First-principles data

According to PBEsol, neutral V(F) in Cs3H2F (space group P-3m1, No. 164) (24-atom supercell, elemental reference states) has an E_f of 5.82 eV.

At the PBEsol level, the (010) surface of CsSnF2Br (space group Cm) (10.7 Å film) shows an ionization potential (IP) of 5.64 eV.

At the optB88-vdW level, VWSi4 (space group P4/mmm) shows a DOS near EF (about ±0.4 eV) of 0.312 states/eV per atom.

At the r2SCAN level, Gd(Cd) in rock-salt cadmium oxide (site fraction 1/16) shows an energy of substitution of -5.20 eV.

At the LDA level, Sn substituting for V (7-fold site) in V5S4 (space group I4/m) (1 in 15) (remark: doubtful: it includes the strain energy of another functional's geometry) shows an energy of substitution of 5.07 eV.

At the HSE12s level, AlB2PAs2(1 0 0) (space group Imm2, No. 44) (7.0 Å thick film) shows a calculated smallest direct gap of 1.287 eV.

At the AM05 level, Ta3Nb3Co4Cu2 (space group I4/mmm, No. 139) shows a calculated band gap Eg of 0.00 eV.

At the r2SCAN level, Zr4Ta2Si5 (space group C2/m, No. 12) shows a bulk modulus B of 102 GPa.

At the r2SCAN level, Ag2Te3(0 1 0) (space group Immm, No. 71) (4.3 Å thick film) shows a DOS near EF (about ±0.2 eV) of 0.456 states/eV per atom.

According to WC, neutral V(N) (site 1 of 2) in Al2NP (space group P3m1, No. 156) (32-atom supercell, elemental reference states) (remark: doubtful: it includes the strain energy of another functional's geometry) has an E_f of 4.40 eV.

According to HSE12, a neutral As vacancy in Sc3As2Te (space group P63/mmc) (48-atom cell) has a DOS near EF (about ±0.4 eV) of 0.272 states/eV per atom.

At the HSEsol level, Y4RhNi (space group C2/c) shows a calculated band gap Eg of 0.00 eV.

According to HSE06, BaCuSO (space group Pmmm, No. 47) has a volume of 20.2 Å³/atom.

At the PBEsol level, neutral Au(Pt) (next to 1 Au and 11 Pt) in Pt8Au (space group I4/mmm, No. 139) (27-atom cell, Pt-rich growth conditions) shows an E_f of -0.10 eV.

At the sX-LDA level, BeZn4S5(1 0 0) (space group I-4m2, No. 119) (5.6 Å thick film) shows a calculated smallest direct gap of 3.270 eV.

At the MACE-MPA-0 (machine-learned potential) level, CuMnTe2 (space group P-4m2) shows a Voigt–Reuss–Hill shear modulus of 13.23 GPa, a polycrystalline Young's modulus (Hill) of 36.22 GPa, a stiffness matrix element C11 of 69.31 GPa, a stiffness matrix element C12 of 28.21 GPa, a stiffness matrix element C13 of 40.78 GPa and a stiffness matrix element C33 of 57.90 GPa.

According to PBEsol, Ti2CoCu3Al2 (space group Pm, No. 6) has a DOS near EF (about ±0.4 eV) of 0.691 states/eV per atom.

At the LDA+U level, CmO2(3 1 1) (space group Fm-3m, No. 225) (9.7 Å thick film) shows a largest atomic spin magnetic moment of 6.078 μ_B.

According to PBEsol, neutral W(i) in Zr3WN6 (space group Cmc21, No. 36) (40-atom supercell, elemental reference states) has an E_f of 2.79 eV.

At the HSE06 level, Bi(S) (site 2 of 2) in 4H-zinc sulphide (space group P63mc, No. 186) (site fraction 1/16) shows a calculated highest occupied to lowest unoccupied eigenvalue gap of 0.000 eV.

According to LDA, Ir2SbAsS2 (space group P21, No. 4) has a hole conductivity effective mass (directional harmonic mean) of 0.483 m0.

According to PBEsol, Cd substituting for Cu in CuF3 (space group Im-3) (1 in 8) has an energy of substitution of -0.94 eV.

According to PBEsol, Ti4Co5Ag(1 0 1) (space group P4/mmm, No. 123) (11.7 Å thick film) has a vacuum work function of 3.86 eV.

At the r2SCAN level, the (11-20) surface of CrTiSiN (space group R3m) (4.3 Å film) shows a vacuum work function of 3.48 eV.

According to HSE06+D3, HfZr2TiS8 (space group P2, No. 3) has a volume of 22.2 Å³/atom.

According to r2SCAN, Pd(Ir) in Y2IrNiAl (space group Imm2, No. 44) (25% Pd substitution) has a DOS near EF (about ±0.4 eV) of 0.696 states/eV per atom.

At the HSE06 level, Mg3Rh2Zn4(1 0 0) (space group C2/m, No. 12) (12.5 Å thick film) shows a vacuum work function of 3.74 eV.

According to PBEsol, CoNi3(1 1 0) (space group P4/mmm, No. 123) (5.2 Å thick film) has a vacuum work function of 4.99 eV.

According to sX-LDA, Sr4SbBr5(1 0 0) (space group C2/m, No. 12) (9.2 Å thick film) (remark: doubtful: it includes the strain energy of another functional's geometry) has a surface formation energy of 0.19 J/m².

According to r2SCAN, Hg substituting for Al (next to 5 Al and 6 Cu) in η2-AlCu (space group C2/m) (1 in 15) has an energy of substitution of 0.91 eV.

At the revTPSS level, CaB2C2(1 0 0) (space group I4/mcm, No. 140) (5.3 Å thick film) (remark: doubtful: it includes the strain energy of another functional's geometry) shows a surface formation energy of 2.33 J/m².

According to PBEsol, Mg2Rh2Al(1 0 0) (space group P4/mbm, No. 127) (6.3 Å thick film) has a DOS near EF (about ±0.2 eV) of 0.465 states/eV per atom.